With r²SCAN, we obtain for the BaH2TeO2F4(1 0 0) surface (Pmn21, No. 31) (film thickness 4.1 Å) a surface formation energy of 0.24 J m-2.
Calculations on Br_F in SrCuSF (P4/nmm, No. 129) (1 out of 8) with GGA-PBEsol yield a substitutional energy of 4.71 eV.
Calculations on Sn5As4P (I4/mmm) with GGA-PBEsol yield a B_0 of 75 GPa.
Calculations on FrCrSe2 (R-3m, No. 166) with optB86b-vdW+U yield an electron band mass of 0.28 m_e.